First-principles data

Formula  System  Functional  Remark  Result
clean (0001) face of Al2O3 in the alpha phase  surface Al atom (bonded to 3 O, and to C of the adsorbate; 0.5 Å above the adsorbate-free surface's top heavy atom) beside reacted AlMe2(OiPr) (split into C4H10AlO (on Al and O) and CH3 (on Al)), adsorption density 0.73 nm⁻²  r²SCAN ΔSCF on r²SCAN+rVV10 geometries  its lab check passed, but had no case like this; other products may be lower  E_B(Al 2p3/2) − E_B(substrate Al 2p3/2) -0.61 eV; initial-state Al 2p3/2 chemical shift referenced to the substrate signal -0.87 eV; final-state contribution to the Al 2p3/2 core-level shift relative to the substrate peak 0.26 eV
clean RuAl(110)  surface Al atom (bonded to 6 Ru and 4 Al, and to Cl of the adsorbate; 0.1 Å below the adsorbate-free surface's top heavy atom) beside intact adsorbed WCl6, adsorption density 1.00 nm⁻²  PBEsol ΔSCF on r²SCAN+rVV10 geometries  its lab check passed, but had no case like this; at best metastable, as a reacted form is lower  E_B(Al 2p3/2) − E_B(substrate Al 2p3/2) 0.55 eV
clean NiAl(110)  surface Al atom (bonded to 6 Ni and 4 Al, and to F of the adsorbate; 0.1 Å above the adsorbate-free surface's top heavy atom) beside intact adsorbed TiF4, adsorption density 1.08 nm⁻²  RPBE ΔSCF on r²SCAN+rVV10 geometries  its lab check passed, but had no case like this  E_B(Al 2p3/2) − E_B(substrate Al 2p3/2) 0.54 eV
clean AlN(10-10)  surface Al atom (bonded to 3 N, and to S of the adsorbate; 0.1 Å above the adsorbate-free surface's top heavy atom) beside reacted H2S (split into SH (on Al) and H (on N)), adsorption density 1.08 nm⁻²  HSE06 ΔSCF on r²SCAN+rVV10 geometries  its lab check passed, but had no case like this; other products may be lower  E_B(Al 2p3/2) − E_B(substrate Al 2p3/2) 0.55 eV